{"compound": "Pb2MnNSb", "space_group": "P4/mmm", "system": "in the unit cell of Pb2CaNSb", "method": "SCAN", "density of states within about 0.2 eV of the Fermi energy [states/eV per atom]": 0.285, "spin polarization around the Fermi energy [%]": -50.62, "largest single-site spin moment (m_max) [Bohr magnetons]": 4.448}
{"compound": "Co3Al2", "space_group": "P4/mmm", "system": "under biaxial strain of +1% in the (001) plane", "method": "OFR2", "density of states within about 0.2 eV of the Fermi energy [states/eV per atom]": 0.650, "spin polarization around the Fermi energy [%]": -21.50, "largest single-site spin moment (m_max) [Bohr magnetons]": 1.895}